ordered Si<sub>0.5</sub>Ge<sub>0.125</sub>Sn<sub>0.375</sub> (Cm), Bi<sub>Ge</sub> center, 1-in-4 replacement | r2SCAN meta-GGA | density of states within about 0.4 eV of the Fermi energy: 0.123 states/eV per atom
Al3Ir (P63/mmc) | DFT (PBE) | density of states within about 0.4 eV of the Fermi energy: 0.298 states/eV per atom
IrPt3Si4 (Pm), Ni substituting for Ir, 1 in 4 | r2SCAN meta-GGA | density of states within about 0.4 eV of the Fermi energy: 0.218 states/eV per atom
TaMo2N3 (Pmm2), Nb substituting for Ta, 12.5% Nb | DFT (PBEsol) | density of states within about 0.4 eV of the Fermi energy: 0.436 states/eV per atom
Al<sub>5</sub>Pt<sub>2</sub>Ni<sub>2</sub>Ir (Cm) | DFT (PBEsol) | density of states within about 0.4 eV of the Fermi energy: 0.361 states/eV per atom
NiCoSi<sub>4</sub> (R-3m) | DFT (PBEsol) | density of states within about 0.4 eV of the Fermi energy: 0.216 states/eV per atom
WTaN<sub>2</sub> (Pmm2), H<sub>i</sub>[0] center, 32 atoms/cell | DFT (PBEsol) | density of states within about 0.4 eV of the Fermi energy: 0.385 states/eV per atom
L11 CuPt | revPBE (remark: doubtful) | density of states within about 0.4 eV of the Fermi energy: 0.507 states/eV per atom